Formula	System	Functional	Remark	Ionization potential (IP) [eV]
indium sulphide	2D form, bilayer, 180° twist, S on top of S	HSEsol	-	7.49
WSSe	2D form, parallel-stacked bilayer, S on top of W	hybrid DFT (HSE06)	doubtful	4.76